| compound | space group | system | method | remark | result |
|---|---|---|---|---|---|
| Ga3AlP2As2 | Cmm2 | O substituting for P, 1 in 8 | HSE06 | - | calculated widest DOS gap near the Fermi level E_F 0.494 eV; calculated highest occupied to lowest unoccupied eigenvalue gap 0.313 eV; total spin moment per cell 1 μB; largest on-site spin moment 0.183 μB |
| CoNi3Cu2(110) | P4mm | 7.0 Å film | EAM (force field) | - | surface energy 1.77 J/m² |
| CoNi2Si6 | C2/m | arsenic substitutional on silicon (4-fold site), 1 in 24 | r²SCAN | doubtful: the k-mesh, or the interpolation on it, may be too coarse | N(E) within ~0.4 eV of E_F 0.193 states/eV per atom |
| Zr2Ge | P31m | neutral Ge vacancy (site 1 of 2), 27-atom cell, Ge-rich | AM05 | doubtful: it includes the strain energy of another functional's geometry | energy of formation 3.76 eV |
| Sc2Pd2Pb | P4/mbm | - | PBEsol | - | V/N 19.0 Å3/atom |
| AcLaTl2TeSe3 | Pm | - | PBEsol | - | bulk modulus 36 GPa |
| Mg3RhPd2Ga3 | P-62m | - | HISS | - | N(E) within ~0.4 eV of E_F 0.284 states/eV per atom |
| Hf3Pd5(110) | P4/mmm | 12.0 Å film | WC | - | electron work function 3.97 eV |
| FeCuO | P4/nmm | two-dimensional structure, 1 layer | optB86b-vdW | not the ground state | net magnetic moment μ 1.08 μ_B/atom |
| RuPtNi2Al4 | P4/mmm | neutral antisite platinum on the aluminum sublattice, 32-atom cell, from the pure elements | r²SCAN+rVV10 | - | energy of formation 1.13 eV |
| stannite-type Cu2CdSnSe4 | - | lead substitutional on copper, 1 in 8 | vdW-DF3-opt2 | - | substitution energy E_sub 0.74 eV |
| BaCuBiSe3 | P21/m | - | N12 | - | average electron effective mass 0.28 m_0 |
| Ti3GaAl2 | C2/m | (100) surface, 12.6 Å film | PBEsol | - | N(E) within ~0.2 eV of E_F 1.088 states/eV per atom |
| ZrPbO4 | I41/a | - | r²SCAN | - | average electron effective mass 0.41 m_0 |
| TiCr2MnO8 | Cm | - | PET-OMat-S (machine-learned potential) | - | G_VRH 63.21 GPa; isotropic Young's modulus in the Voigt–Reuss–Hill (VRH) scheme 166.2 GPa; maximum zone-centre phonon frequency ω_max of the modelled cell 816.7 1/cm; alloy formation enthalpy from the Cm parent compounds Cr3MnO8 and Ti3MnO8 -1.555 meV atom⁻¹; Poisson's ratio ν_H in the Hill approximation 0.315; longitudinal acoustic velocity (polycrystalline average) 7.676 km/s |
| LiCNS | Pnma | neutral missing lithium atom, 32-atom cell | HSE06 | doubtful | total spin moment per cell 0.500 μB; largest on-site spin moment 0.109 μB |